Calculated properties

orthorhombic platinum silicide (space group #62), +3% isotropic strain within the (100) plane / SevenNet-l3i5 (machine-learned potential) / lowest ω_opt(Γ) (< 0 if imaginary) -48.38 cm-1
Sr3Ca3CoCu2Al3 (space group #8), at 2 GPa / DFT-PBEsol / lowest ω_opt(Γ) (< 0 if imaginary) 64.12 cm-1
InAl2B2N5 (space group #44), -3% uniaxial deformation along [001] / MACE-MPA-0+D3(BJ) (machine-learned potential) / lowest ω_opt(Γ) (< 0 if imaginary) 123.5 cm-1
ordered BaYAgSe0.5S2.5 (space group #8) / DFT-PBEsol / lowest ω_opt(Γ) (< 0 if imaginary) 20.40 cm-1
Pd3Zn (space group #221), -1.5% isotropic strain within the (001) plane / PET-OMAD-S (machine-learned potential) / lowest ω_opt(Γ) (< 0 if imaginary) 131.0 cm-1
AlB5N6 (space group #156) / DFT-r2SCAN / lowest ω_opt(Γ) (< 0 if imaginary) 163.6 cm-1 / orientation-averaged phonon thermal conductivity at 300 K 214.1 W/mK / 300 K lattice thermal conductivity (LTC) transverse to the c axis 274.6 W/mK / average lattice thermal conductivity of the isotopically pure crystal at 300 K 268.4 W/mK
LaCuP (space group I41md) / DFT-PBEsol / lowest ω_opt(Γ) (< 0 if imaginary) 107.7 cm-1 / phonon contribution to the basal-plane electrical resistivity at 300 K 60.30 μΩ cm / ρc (phonon-limited, 300 K) 72.24 μΩ cm / λe-ph 0.466 / mean free path of electrons at 300 K 3.525 nm
lithium orthotantalate (space group #121) / PET-OMat-S (machine-learned potential) / lowest ω_opt(Γ) (< 0 if imaginary) 241.2 cm-1
Rb3Cd2Cl7 (space group #139) / SevenNet-0 (machine-learned potential) / lowest ω_opt(Γ) (< 0 if imaginary) 22.56 cm-1
Ga2AlB2N5 (space group #44) / rVV10 / lowest ω_opt(Γ) (< 0 if imaginary) 151.8 cm-1
ordered Ga0.6Al0.4As0.6P0.4 (space group #8) / MACE-MPA-0 (machine-learned potential) / lowest ω_opt(Γ) (< 0 if imaginary) 71.08 cm-1
LaMnSi3 (space group #107) / HSE12s / lowest ω_opt(Γ) (< 0 if imaginary) 121.4 cm-1
Sc2InAlN4 (space group P3m1), on the lattice of Sc2GaAlN4 / SevenNet-l3i5 (machine-learned potential) / lowest ω_opt(Γ) (< 0 if imaginary) 68.40 cm-1
Sc3GaO (space group #47) / MACE-MPA-0 (machine-learned potential) / lowest ω_opt(Γ) (< 0 if imaginary) 106.7 cm-1
In2Ga2NSb3 (space group #156), under +3.6% shear between [11-20] and [0001] / PET-MAD-S 1.6 (machine-learned potential) / lowest ω_opt(Γ) (< 0 if imaginary) 32.44 cm-1
Ge3C (space group #164), lattice parameters set to Si3C values / DFT-HSE06 / lowest ω_opt(Γ) (< 0 if imaginary) -61.39 cm-1
HgScAu2Si2 (space group #187), +1.5% isotropic strain within the (0001) plane / DFT-r2SCAN / lowest ω_opt(Γ) (< 0 if imaginary) 52.68 cm-1
TlAgSe (space group #129) / SG4 / lowest ω_opt(Γ) (< 0 if imaginary) 34.33 cm-1
MgNiP (space group #139) / PET-OMat-S (machine-learned potential) / lowest ω_opt(Γ) (< 0 if imaginary) 150.0 cm-1
tin diselenide (space group #4) / DFT-r2SCAN / lowest ω_opt(Γ) (< 0 if imaginary) 26.15 cm-1
LiAgAl2S4 (space group I-4) / r2SCAN+D3(BJ) / lowest ω_opt(Γ) (< 0 if imaginary) 67.52 cm-1 / ⟨ε∞⟩ 4.667 / mean long-wavelength refractive index 2.160 / refractive index difference ne − no -0.028
BeS (space group P-3m1), -1% biaxial strain in the (0001) plane / HSE06+D3 / lowest ω_opt(Γ) (< 0 if imaginary) 172.9 cm-1
HgSnCl6 (space group #148) / DFT-PBEsol / lowest ω_opt(Γ) (< 0 if imaginary) 42.17 cm-1
ordered Zn0.5Cd0.25Hg0.25S0.75Se0.25 (space group #6), -1.2% isotropic strain within the (001) plane / Stillinger-Weber (force field) / lowest ω_opt(Γ) (< 0 if imaginary) 64.96 cm-1
MgCd2Te3 (space group #36), -2.25% uniaxial deformation along [001] / DFT-r2SCAN / lowest ω_opt(Γ) (< 0 if imaginary) 29.92 cm-1 / ⟨ε∞⟩ 6.344 / mean long-wavelength refractive index 2.519
V2Mn (space group #139), -0.5% isotropic strain within the (110) plane / DFT-HSE06 / lowest ω_opt(Γ) (< 0 if imaginary) 249.4 cm-1
Si7C (space group #38), under +3.38% shear between [100] and [001] / DFT-r2SCAN / lowest ω_opt(Γ) (< 0 if imaginary) 105.4 cm-1
Ti3Co2Ir3 (space group #189), -3.6% uniaxial deformation along [0001] / DFT-PBEsol / lowest ω_opt(Γ) (< 0 if imaginary) 89.41 cm-1
Co2NiGe2 (space group #160), uniaxial strain ∥ [11-20]: +1.6%, transverse dimensions constant / DFT-PBEsol / lowest ω_opt(Γ) (< 0 if imaginary) 128.2 cm-1
Mg3PtAl3Ge2 (space group #189) / DFT-PBEsol / lowest ω_opt(Γ) (< 0 if imaginary) 105.4 cm-1 / phonon contribution to the basal-plane electrical resistivity at 300 K 15.48 μΩ cm / ρc (phonon-limited, 300 K) 8.806 μΩ cm / λe-ph 0.205 / mean free path of electrons at 300 K 19.88 nm
PtCd3 (space group #12) / DFT-r2SCAN / lowest ω_opt(Γ) (< 0 if imaginary) 32.67 cm-1
AgRhPdZn (space group #216) / DFT-PBEsol / lowest ω_opt(Γ) (< 0 if imaginary) 146.6 cm-1